Computed values

Task: estimate the r²SCAN result for InPtLu (space group P6̄2m, hexagonal).
Answer: ωp 4.11 eV, root-mean-square Fermi velocity 4.47 ×10⁵ m/s, product of resistivity and mean free path 15.1 ×10⁻¹⁶ Ω m², min. plasma freq. 3.31 eV, largest principal plasma frequency 5.36 eV and product of resistivity and electron mean free path along the most favourable axis 9.15 ×10⁻¹⁶ Ω m²

Q: What does r²SCAN give for CaNiZn11 (space group C2/m)?
A: The ωp is 5.33 eV, the root-mean-square Fermi velocity is 6.82 ×10⁵ m/s, the product of resistivity and mean free path is 12.7 ×10⁻¹⁶ Ω m², the min. plasma freq. is 5.02 eV, the largest principal plasma frequency is 5.85 eV and the product of resistivity and electron mean free path along the most favourable axis is 11.3 ×10⁻¹⁶ Ω m².

Q: What does r2SCAN+rVV10 give for MgCa₃P (space group P2₁/m, monoclinic)?
A: The ωp is 1.95 eV, the root-mean-square Fermi velocity is 3.46 ×10⁵ m/s, the product of resistivity and mean free path is 51.5 ×10⁻¹⁶ Ω m², the min. plasma freq. is 0.73 eV, the largest principal plasma frequency is 2.90 eV and the product of resistivity and electron mean free path along the most favourable axis is 27.3 ×10⁻¹⁶ Ω m².

Q: What does r²SCAN give for HfNiPtGa (space group F-43m)?
A: The ωp is 4.81 eV, the root-mean-square Fermi velocity is 4.85 ×10⁵ m/s and the product of resistivity and mean free path is 10.6 ×10⁻¹⁶ Ω m².

Q: What does r²SCAN give for Zn₂Ag₃Sr (space group Cmcm, orthorhombic)?
A: The ωp is 4.69 eV, the root-mean-square Fermi velocity is 6.91 ×10⁵ m/s, the product of resistivity and mean free path is 16.7 ×10⁻¹⁶ Ω m², the min. plasma freq. is 3.44 eV, the largest principal plasma frequency is 5.38 eV and the product of resistivity and electron mean free path along the most favourable axis is 13.0 ×10⁻¹⁶ Ω m².

Task: estimate the r²SCAN result for Zn₉Ni₄ (space group I4̄3m, cubic).
Answer: ωp 4.59 eV, root-mean-square Fermi velocity 4.30 ×10⁵ m/s, product of resistivity and mean free path 11.0 ×10⁻¹⁶ Ω m² and transport spin polarization Pt 8 %

Q: What does r²SCAN give for In₄Pd₃Ir (space group P4/mmm, tetragonal)?
A: The ωp is 6.10 eV, the root-mean-square Fermi velocity is 9.19 ×10⁵ m/s, the product of resistivity and mean free path is 12.8 ×10⁻¹⁶ Ω m², the min. plasma freq. is 5.88 eV, the largest principal plasma frequency is 6.53 eV and the product of resistivity and electron mean free path along the most favourable axis is 12.6 ×10⁻¹⁶ Ω m².

Task: estimate the r²SCAN result for SnAu₄Pd₄ (space group I4/mmm, tetragonal).
Answer: ωp 5.68 eV, root-mean-square Fermi velocity 7.53 ×10⁵ m/s, product of resistivity and mean free path 12.4 ×10⁻¹⁶ Ω m², min. plasma freq. 4.72 eV, largest principal plasma frequency 6.10 eV and product of resistivity and electron mean free path along the most favourable axis 11.3 ×10⁻¹⁶ Ω m²

Q: What does r²SCAN give for Ca2Au2Al6Si3 (space group I4mm)?
A: The ωp is 3.84 eV, the root-mean-square Fermi velocity is 6.24 ×10⁵ m/s, the product of resistivity and mean free path is 22.9 ×10⁻¹⁶ Ω m², the min. plasma freq. is 1.55 eV, the largest principal plasma frequency is 4.57 eV and the product of resistivity and electron mean free path along the most favourable axis is 16.7 ×10⁻¹⁶ Ω m².

Task: estimate the r²SCAN result for YMg11Cu (space group C2/m).
Answer: ωp 4.31 eV, root-mean-square Fermi velocity 6.46 ×10⁵ m/s, product of resistivity and mean free path 18.4 ×10⁻¹⁶ Ω m², min. plasma freq. 3.93 eV, largest principal plasma frequency 4.98 eV and product of resistivity and electron mean free path along the most favourable axis 14.6 ×10⁻¹⁶ Ω m²

Q: What does r²SCAN give for Mo₁₅N₁₆ (space group Cm, monoclinic)?
A: The ωp is 2.00 eV, the root-mean-square Fermi velocity is 2.33 ×10⁵ m/s, the product of resistivity and mean free path is 31.4 ×10⁻¹⁶ Ω m², the min. plasma freq. is 1.37 eV, the largest principal plasma frequency is 2.32 eV and the product of resistivity and electron mean free path along the most favourable axis is 23.7 ×10⁻¹⁶ Ω m².

Q: What does r²SCAN give for AlBa₃O₅ (space group I4/mcm, tetragonal)?
A: The ωp is 1.43 eV, the root-mean-square Fermi velocity is 1.57 ×10⁵ m/s, the product of resistivity and mean free path is 42.0 ×10⁻¹⁶ Ω m², the min. plasma freq. is 0.89 eV, the largest principal plasma frequency is 1.63 eV and the product of resistivity and electron mean free path along the most favourable axis is 34.2 ×10⁻¹⁶ Ω m².

Q: What does r²SCAN give for Zn₆Au₆Y (space group P6/mmm, hexagonal)?
A: The ωp is 4.72 eV, the root-mean-square Fermi velocity is 7.92 ×10⁵ m/s, the product of resistivity and mean free path is 18.5 ×10⁻¹⁶ Ω m², the min. plasma freq. is 4.44 eV, the largest principal plasma frequency is 5.22 eV and the product of resistivity and electron mean free path along the most favourable axis is 16.4 ×10⁻¹⁶ Ω m².

Task: estimate the r²SCAN result for RuCoMg₂Ge₂ (space group Ibam, orthorhombic).
Answer: ωp 2.85 eV, root-mean-square Fermi velocity 4.20 ×10⁵ m/s, product of resistivity and mean free path 26.7 ×10⁻¹⁶ Ω m², min. plasma freq. 1.11 eV, largest principal plasma frequency 4.00 eV and product of resistivity and electron mean free path along the most favourable axis 13.1 ×10⁻¹⁶ Ω m²

Task: estimate the r²SCAN result for RhNiSrP₂ (space group I4̄m2, tetragonal).
Answer: ωp 4.49 eV, root-mean-square Fermi velocity 4.35 ×10⁵ m/s, product of resistivity and mean free path 11.4 ×10⁻¹⁶ Ω m², min. plasma freq. 3.26 eV, largest principal plasma frequency 5.00 eV and product of resistivity and electron mean free path along the most favourable axis 8.91 ×10⁻¹⁶ Ω m²

Q: What does r²SCAN give for ZnRh₃Zr₂ (space group P3̄m1, trigonal)?
A: The ωp is 3.60 eV, the root-mean-square Fermi velocity is 3.44 ×10⁵ m/s, the product of resistivity and mean free path is 14.2 ×10⁻¹⁶ Ω m², the min. plasma freq. is 3.50 eV, the largest principal plasma frequency is 3.65 eV and the product of resistivity and electron mean free path along the most favourable axis is 14.0 ×10⁻¹⁶ Ω m².

Q: What does r²SCAN give for Rh₆Sr₂P₅ (space group I4/mmm, tetragonal)?
A: The ωp is 3.61 eV, the root-mean-square Fermi velocity is 4.73 ×10⁵ m/s, the product of resistivity and mean free path is 18.7 ×10⁻¹⁶ Ω m², the min. plasma freq. is 2.60 eV, the largest principal plasma frequency is 4.02 eV and the product of resistivity and electron mean free path along the most favourable axis is 15.4 ×10⁻¹⁶ Ω m².

Q: What does r²SCAN give for Mg₁₀SrBa (space group Pmmm, orthorhombic)?
A: The ωp is 4.33 eV, the root-mean-square Fermi velocity is 6.09 ×10⁵ m/s, the product of resistivity and mean free path is 17.5 ×10⁻¹⁶ Ω m², the min. plasma freq. is 3.96 eV, the largest principal plasma frequency is 4.87 eV and the product of resistivity and electron mean free path along the most favourable axis is 14.4 ×10⁻¹⁶ Ω m².

Task: estimate the r²SCAN result for CoSe5 (space group P2/m).
Answer: ωp 3.14 eV, root-mean-square Fermi velocity 3.95 ×10⁵ m/s, product of resistivity and mean free path 21.3 ×10⁻¹⁶ Ω m², min. plasma freq. 1.52 eV, largest principal plasma frequency 3.90 eV and product of resistivity and electron mean free path along the most favourable axis 14.3 ×10⁻¹⁶ Ω m²

Task: estimate the r²SCAN result for Pu₂C₂Br (space group C2/c, monoclinic).
Answer: ωp 0.97 eV, root-mean-square Fermi velocity 0.94 ×10⁵ m/s, product of resistivity and mean free path 51.1 ×10⁻¹⁶ Ω m², min. plasma freq. 0.10 eV, largest principal plasma frequency 1.42 eV and product of resistivity and electron mean free path along the most favourable axis 23.5 ×10⁻¹⁶ Ω m²

Q: What does r²SCAN give for Ti2Fe21B6 (space group Fm-3m)?
A: The ωp is 2.91 eV, the root-mean-square Fermi velocity is 2.29 ×10⁵ m/s, the product of resistivity and mean free path is 18.7 ×10⁻¹⁶ Ω m² and the transport spin polarization Pt is 78 %.

Q: What does r²SCAN give for GaPtMn₂ (space group P4/mmm, tetragonal)?
A: The ωp is 2.99 eV, the root-mean-square Fermi velocity is 3.55 ×10⁵ m/s, the product of resistivity and mean free path is 21.2 ×10⁻¹⁶ Ω m², the min. plasma freq. is 2.85 eV, the largest principal plasma frequency is 3.27 eV and the product of resistivity and electron mean free path along the most favourable axis is 16.7 ×10⁻¹⁶ Ω m².

Task: estimate the r²SCAN result for AgSc₂Y (space group Pnma, orthorhombic).
Answer: ωp 1.21 eV, root-mean-square Fermi velocity 1.50 ×10⁵ m/s, product of resistivity and mean free path 55.9 ×10⁻¹⁶ Ω m², min. plasma freq. 0.98 eV, largest principal plasma frequency 1.43 eV and product of resistivity and electron mean free path along the most favourable axis 41.1 ×10⁻¹⁶ Ω m²

Q: What does r²SCAN give for HgRu₂Y₃ (space group P4/mmm, tetragonal)?
A: The ωp is 5.14 eV, the root-mean-square Fermi velocity is 6.08 ×10⁵ m/s, the product of resistivity and mean free path is 12.1 ×10⁻¹⁶ Ω m², the min. plasma freq. is 5.14 eV, the largest principal plasma frequency is 5.15 eV and the product of resistivity and electron mean free path along the most favourable axis is 11.8 ×10⁻¹⁶ Ω m².